DFT results

compound  system  functional  remark  Al 2p3/2 core-level binding energy (CLBE, from the surface's pre-adsorption vacuum level, aligned to one measured peak) [eV]
bare, unpassivated (0001) surface of the α polymorph of Al$_2$O$_3$  surface Al atom (bonded to 5 O; 1.5 Å below the adsorbate-free surface's top heavy atom) beside the adsorbed product of the step BCl3 → BCl2* + Cl*, areal coverage of 0.73 per square nanometer  PBEsol ΔSCF on r²SCAN+rVV10 geometries  its lab check passed, but had no case like this; its calibration, in a metal, may not carry over; the product may have lower forms  78.62
AlN (0001) face with adsorbed fluorine (F/top-layer Al atomic ratio = 0.75)  surface Al atom (bonded to 3 N and F; 1.8 Å below the adsorbate-free surface's top heavy atom) beside intact adsorbed acetic acid, areal coverage of 1.00 per square nanometer  HSE06 ΔSCF on r²SCAN+rVV10 geometries  its lab check passed, but had no case like this; the slab has an unscreened polarization field; the slab's own field lowers the top's lines by roughly 0.55 eV against the substrate's; its calibration, in a metal, may not carry over; a bond of the surface opens  80.98